First-principles data

* Cs3PtO4 (100) surface (space group I4/mmm, tetragonal), 16.8 Å film: GGA-PBEsol work function Φ 4.3 eV